formula  symmetry  theory  calculated energy band gap [eV]
LiAg11V12F72  C2/m  HSE06  2.1
YIn(AsO4)2  I-4m2  HSE06  4.5